Simulation summary

Crystal, Case, Functional, Remark, Result
amorphous In-Zn-O with In:Zn = 1:2, "In atom (bonded to 6 O; 3.20 Å from the defect) at interstitial H (charge -1; as H on metal; nearest metals In at 1.9 Å, Zn at 2.0 Å, In at 2.2 Å, In at 3.2 Å and In at 3.2 Å)", LAK on r2SCAN geometries, "such values missed their lab check, which had only other elements; a learned potential made the glass; usually not the lowest form at this charge; the sign means little, as η is near 1", nuclear quadrupole interaction constant C_Q(¹¹⁵In) 198 MHz
β-Si3N4(0001) surface with 6.0 NH2/nm² and 6.0 NH/nm², "reaction NH2* + H2O2 → OOH* + NH3 (surface group's replacement), in-plane supercell area of 1.50 nm²", RPBE//r2SCAN+rVV10, not checked against measurements; a higher saddle may lie on the way; the saddle covers only part of the step, "forward barrier from the adsorbed state 1.75 eV; transition-state energy relative to the separated reactants 1.52 eV; Ea,rev (from adsorbed products) 1.89 eV"